First-principles data

gas-phase dissociative ionization e⁻ + ZnEt(NEtMe) → Zn(NEtMe)⁺ + C2H5 + 2 e⁻ by ωB97M-V//ωB97X-D3(BJ) (remark: not checked against measurements) => thermodynamic energy threshold E_thr at 0 K 10.20 eV
neutral Ga atom interacting with a neutral Y atom in vacuum, Ga → Y (at rest), vs. E_lab, classical scattering on the repulsive part of V(r), lowest state found by scalar-relativistic r2SCAN (remark: not checked against measurements) => nuclear stopping cross section per target atom at a projectile energy of 178 eV 375 eV Å², nuclear stopping cross section per target atom at a projectile energy of 535 eV 684 eV Å², nuclear stopping cross section per target atom at a projectile energy of 1784 eV 1240 eV Å², nuclear stopping cross section per target atom at a projectile energy of 5353 eV 1980 eV Å²